When the bcc W(001)/O/bcc W(001) junction with 3.3 O atoms per nm² (layers listed bottom to top, close-packed directions aligned) is calculated with RPBE (remark: the same calculation in r2SCAN missed its lab check; an idealized interface), the work of separation (at the weakest cut) is 5.52 J/m².
We ran r2SCAN meta-GGA on the (10-16)[1-210] symmetric tilt grain boundary in hcp Zr (remark: not checked against measurements; r2SCAN puts another bulk phase lower) and found that its work of separation is 2.95 J/m².
When the Rh/F/Rh sandwich with fcc (001) leads and an F coverage of 6.9 atoms/nm² (layers listed bottom to top, close-packed directions aligned) is calculated with GGA-PBEsol (remark: the same calculation in r2SCAN missed its lab check; an idealized interface), the work of separation (at the weakest cut) is 2.79 J/m².